Simulation summary

WOF$_{2}$ on W(110) | r²SCAN+rVV10//rev-vdW-DF2 (remark: the same calculation in rev-vdW-DF2 missed its lab check) | adsorption energy (negative values indicate binding): -5.07 eV | energy of formation from W(s), HF(g), H$_{2}$O(g) and H$_{2}$(g): -3.43 eV
SiH$_{4}$ on the fluorinated α-Al$_{2}$O$_{3}$ (1$\bar{1}$02) face with 8.2 on-top F and 8.2 bridging F per square nanometre, molecular adsorption, coverage 0.82 nm⁻² | HSE06-D3//r²SCAN+rVV10 (remark: not checked against measurements; the surface is metastable, as it has a lower form) | E$_{ads}$ (negative for stable adsorption): -0.24 eV
AlMe3 adsorbed on Ge(100)-(2×1), with one Cl on each dimer atom, coverage 0.78 per nm², intact | RPBE-D3//r²SCAN+rVV10 (remark: not checked against measurements; counts from the monomer, though the vapour can be largely dimers; at best metastable, as a reacted form is lower in r2SCAN+rVV10) | E$_{ads}$ (negative for stable adsorption): -0.31 eV
PH$_{3}$* on the Si-terminated RhSi(011) surface (MnP structure type, axes b < a < c) | RPBE//rev-vdW-DF2 (remark: the same calculation in rev-vdW-DF2 missed its lab check) | adsorption energy (negative values indicate binding): -0.55 eV
BH$_{2}$F adsorbed on Mo(110) already carrying 23.2 B adatoms per square nanometre, surface cell area 1.12 nm² | optB88-vdW//rev-vdW-DF2 (remark: the same calculation in rev-vdW-DF2 missed its lab check on clean surfaces; a bond is so stretched that an adsorbate may be little more than its pieces) | adsorption energy (negative values indicate binding): -1.27 eV | coverage-induced change in adsorption energy from the clean surface (positive if weaker): 0.67 eV
SiH2I2 adsorbed on Si(100)-(2×1), with one OH and one H on each dimer, and every OH on the same side of the row, coverage 0.85 per nm², intact | r²SCAN+rVV10 (remark: not checked against measurements) | E$_{ads}$ (negative for stable adsorption): -0.51 eV
HfCl$_{4}$ adsorbed on hydroxylated rutile SnO$_{2}$(110), with 4.7 terminal OH and 4.7 bridging OH per nm², molecular adsorption, coverage 0.78 nm⁻² | rev-vdW-DF2//r²SCAN+rVV10 (remark: not checked against measurements; depends on the slab's thickness) | E$_{ads}$ (negative for stable adsorption): -1.42 eV
RuO4 adsorbed on dried amorphous SiO2, with strained, exposed Si and 1.4 free OH per nm², coverage 0.69 per nm², intact | HSE06-D3//r²SCAN+rVV10 (remark: the same calculation in r2SCAN+rVV10 missed its lab check; one small patch, and a learned potential made the glass; the surface is metastable, as it has a lower form) | E$_{ads}$ (negative for stable adsorption): -0.76 eV
C2H6 adsorbed on β-Si3N4(0001) with 6.0 NH2 and 6.0 NH per nm², coverage 0.67 per nm², intact | RPBE-D3//r²SCAN+rVV10 (remark: not checked against measurements) | E$_{ads}$ (negative for stable adsorption): -0.25 eV
HF on clean monoclinic ZrO$_{2}$($\bar{1}$11), molecular adsorption, coverage 0.75 nm⁻² | ωB97M-V//r²SCAN+rVV10 (remark: not checked against measurements; at best metastable, as a reacted form is lower in r2SCAN+rVV10) | E$_{ads}$ (negative for stable adsorption): -0.33 eV
RuCp2 adsorbed on bare Ta(110), coverage 0.81 per nm², intact | r²SCAN+rVV10 (remark: this method missed its lab check; partly dissociated, with a bond stretched by over 18%) | E$_{ads}$ (negative for stable adsorption): -4.20 eV
AlCl₃ on F/H-terminated GaN(101̄0) (one F atop every surface Ga, one H atop every surface N), adsorbed as the whole molecule, 1.01 per square nanometre | HSE06-D3//r²SCAN+rVV10 (remark: not checked against measurements; counts from the monomer, though the vapour can be largely dimers; at best metastable, as a reacted form is lower in r2SCAN+rVV10) | E$_{ads}$ (negative for stable adsorption): -1.72 eV
H$_{2}$ on the fluorinated rutile TiO$_{2}$(110) surface carrying 5.2 terminal and 5.2 bridging F atoms per nm², molecular adsorption, coverage 0.87 nm⁻² | r²SCAN+rVV10 (remark: not checked against measurements; depends on the slab's thickness; the surface is metastable, as it has a lower form) | E$_{ads}$ (negative for stable adsorption): -0.06 eV
CH$_{3}$CCH/MoSi$_{2}$(110) (tetragonal phase, Mo/Si-terminated) | optB88-vdW//rev-vdW-DF2 (remark: the same calculation in rev-vdW-DF2 missed its lab check) | adsorption energy (negative values indicate binding): -2.89 eV | ΔE$_{f}$ [CH$_{4}$(g)/H$_{2}$(g) reference]: 1.88 eV
SiH$_{2}$I$_{2}$(ads) on surface-fluorinated wurtzite-structure ZnO(10$\bar{1}$0) with 11.9 F per 100 Å², molecular adsorption, coverage 0.75 nm⁻² | ωB97M-V//r²SCAN+rVV10 (remark: not checked against measurements; the surface is metastable, as it has a lower form; at best metastable, as a reacted form is lower in r2SCAN+rVV10) | E$_{ads}$ (negative for stable adsorption): -0.69 eV
atomic F adsorbed on AlN(0001), with three F for every four top Al atoms, adsorbate surface density 1.00 × 10¹⁸ m⁻² | RPBE-D3//r²SCAN+rVV10 (remark: not checked against measurements; the slab has an unscreened polarization field; a bond of the surface opens) | E$_{ads}$ (negative for stable adsorption): -2.66 eV | adsorption energy relative to ½ F$_{2}$: -1.68 eV
CH3OH adsorbed on Ir(211) precovered with 1.6 hfac per nm², 1.82 nm² cell, hfac: hexafluoroacetylacetonate | optB88-vdW//rev-vdW-DF2 (remark: the same calculation in rev-vdW-DF2 missed its lab check on clean surfaces) | adsorption energy (negative values indicate binding): -1.33 eV
pyridine adsorbed on fluorinated monoclinic HfO2(001), with 7.6 bridging F per nm², coverage 0.95 per nm², intact | RPA+rSE@PBEsol//r²SCAN+rVV10 (remark: not checked against measurements; one of several forms of this termination; the surface is metastable, as it has a lower form) | E$_{ads}$ (negative for stable adsorption): -1.61 eV
EtSH adsorbed on amorphous InGaZnO4 with 6.9 OH per nm², coverage 0.86 per nm², intact | ωB97M-V//r²SCAN+rVV10 (remark: not checked against measurements; one small patch, and a learned potential made the glass; the surface is metastable, as it has a lower form) | E$_{ads}$ (negative for stable adsorption): -0.75 eV
CH$_{3}$CHO on Ru(0001) | RPBE//rev-vdW-DF2 (remark: the same calculation in rev-vdW-DF2 missed its lab check) | adsorption energy (negative values indicate binding): -0.20 eV | formation energy referenced to gas-phase CH$_{4}$, H$_{2}$O and H$_{2}$: 2.51 eV
WO2I adsorbed on Si-terminated tetragonal WSi2(112) | RPBE//rev-vdW-DF2 (remark: the same calculation in rev-vdW-DF2 missed its lab check) | adsorption energy (negative values indicate binding): -3.70 eV | energy of formation from W(s), HI(g), H$_{2}$O(g) and H$_{2}$(g): -2.36 eV
GeH4 adsorbed on Si0.5Ge0.5(100)-(2×1), with one H on each dimer atom, coverage 0.82 per nm², intact | RPBE-D3//r²SCAN+rVV10 (remark: not checked against measurements; one random arrangement of the alloy) | E$_{ads}$ (negative for stable adsorption): -0.20 eV
atomic F adsorbed on Al-terminated RuAl(100) precovered with 5.6 CH3 per nm², 1.07 nm² cell | RPBE//rev-vdW-DF2 (remark: the same calculation in rev-vdW-DF2 missed its lab check on clean surfaces) | adsorption energy (negative values indicate binding): -5.04 eV | coverage-induced change in adsorption energy from the clean surface (positive if weaker): 0.52 eV
SF$_{4}$ on clean CoSi$_{2}$(111) with a Si-Co-Si trilayer termination, molecular adsorption, coverage 0.91 nm⁻² | vdW-DF2 (remark: not checked against measurements; at best metastable, as a reacted form is lower in r2SCAN+rVV10) | E$_{ads}$ (negative for stable adsorption): -0.28 eV
SiClI$_{3}$ adsorbed on C49 TiSi$_{2}$(021) with Si termination (a < c < b setting) | RPBE//rev-vdW-DF2 (remark: the same calculation in rev-vdW-DF2 missed its lab check; some starts fell apart, so it may be short-lived) | adsorption energy (negative values indicate binding): 0.29 eV | formation energy ΔE$_{f}$ with respect to gaseous HCl, SiH$_{4}$, HI and H$_{2}$: -2.10 eV
SOCl$_{2}$/NH-terminated TiN(111), NH filling the next N layer, molecular adsorption, coverage 1.08 nm⁻² | r²SCAN+rVV10 (remark: not checked against measurements; an idealized termination; at best metastable, as a reacted form is lower in r2SCAN+rVV10; a bond of the surface opens) | E$_{ads}$ (negative for stable adsorption): -1.89 eV
CH$_{3}$ adsorbed on Rh(111) already carrying 4.0 CHC adsorbates per square nanometre, surface cell area 1.01 nm² | optB88-vdW//rev-vdW-DF2 (remark: the same calculation in rev-vdW-DF2 missed its lab check on clean surfaces; the surface itself rearranges; the layer rearranges into a lower form than its reference) | adsorption energy (negative values indicate binding): -1.96 eV | coverage-induced change in adsorption energy from the clean surface (positive if weaker): 0.03 eV
PH$_{3}$ adsorbed on bare bixbyite-structured In$_{2}$O$_{3}$(111), molecular adsorption, coverage 0.56 nm⁻² | RPBE-D3//r²SCAN+rVV10 (remark: not checked against measurements; electrons probably enter the slab's conduction band, so it's sensitive to the cell and method; a lower structure may have been missed; a bond of the surface opens) | E$_{ads}$ (negative for stable adsorption): -0.92 eV